Calculated properties

formula  case  functional  remark  result
gaseous MoFCl  name: chlorofluoromolybdenum  ωB97X-D3(BJ)  -  Mo-F distance 1.877 Å; Mo-Cl distance 2.269 Å; Cl-Mo-F angle 132 degrees
amorphous indium gallium zinc oxide with an atomic ratio of In:Ga:Zn = 1:3:6  In atom (bonded to 5 O; 3.33 Å from the defect) (the higher in coupling of 2 such) at an O vacancy holding one H (charge -1; as H on metal; the missing O was bonded to 2 In, 1 Ga and 1 Zn; nearest metals In at 2.0 Å, Zn at 2.0 Å, Ga at 2.5 Å, In at 2.6 Å and Zn at 3.1 Å)  LAK on r2SCAN geometries  such values missed their lab check, which had only other elements; a learned potential made the glass; the structure isn't a minimum in HSE06; metals trap two of the electrons, and in HSE06 such forms are almost never as stable as charge +1; includes a lasting rearrangement of the glass  quadrupole coupling C_Q of ¹¹⁵In 227 MHz